Calculated properties

Q: What does PET-OMat-S (machine-learned potential) give for Fe3Co2 (space group Fmmm)?
A: The mean atomic volume is 11.4 Å3/atom.

Q: What does DFT-r2SCAN give for RuAl7 (space group P4/mmm)?
A: The mean atomic volume is 15.0 Å3/atom.